First-principles data

## layered perovskite Sr2VO4
PBEsol+DMFT results
largest paramagnetic-state d-shell local moment at long times: 0.688 μ_B
maximum short-time (τ = 0) d-shell moment: 1.577 μ_B
quasi-particle mass in units of the bare band mass: 2.157

## MoRh2Al3 in P4/mmm
PBEsol results
total magnetic moment per atom: 0.1 μ_B/atom

## thiourea (thiocarbamide) phase VI in Pnma, at a pressure of 2 GPa
r2SCAN+D3(BJ) results
calculated bandgap: 3.4 eV

## Ni9InSn2 in P4/mmm
r2SCAN results
remark: doubtful
cell volume per atom: 13 A^3/atom

## VWZr2C4 in R-3m
r2SCAN results
volumetric mass density: 8.603 g/cc
⟨d_NN⟩: 2.204 angstrom
lattice constant a: 3.163 angstrom
unit-cell parameter c: 31.09 angstrom
⟨d⟩ from the Zr site to its 6 NNs: 2.306 angstrom

## Mo4Ag in I4/m
PBEsol+DMFT results
largest paramagnetic-state d-shell local moment at long times: 0.073 μ_B
maximum short-time (τ = 0) d-shell moment: 1.764 μ_B
quasi-particle mass in units of the bare band mass: 1.114

## V6Cr5Al in Immm
PBEsol results
bulk modulus: 222 GPa

## B2 IrAl in Pm-3m, +0.75% uniaxial strain along [001]
r2SCAN results
volumetric mass density: 13.53 g/cc
⟨d_NN⟩: 2.595 angstrom
minimum distance from Ir to its nearest neighbors: 2.595 angstrom
distance from iridium to the furthest atom in its first coordination sphere: 2.595 angstrom
avg. transverse strain ε_T: -0.233 %
measured: unstrained IrAl (Pm-3m): density 13.709 g/cm³ (X-ray)

## Sr2ZrPt3Sb4 in P-4m2
LDA results
cell volume per atom: 24 A^3/atom

## ordered Mo0.25W0.75S0.75Se1.25 in P3m1
r2SCAN+D3(BJ) results
volumetric mass density: 8.073 g/cc
⟨d_NN⟩: 2.479 angstrom
lattice constant a: 3.250 angstrom
unit-cell parameter c: 25.60 angstrom
⟨d⟩ from the Mo site to its 6 NNs: 2.420 angstrom

## Sr2Mn3Sb2O2 in I4/mmm, FM
HSE06 results
total magnetic moment per atom: 1.6 μ_B/atom

## Mg2Ir3Ga in R-3m
r2SCAN results
formation energy per atom: -0.4 eV/atom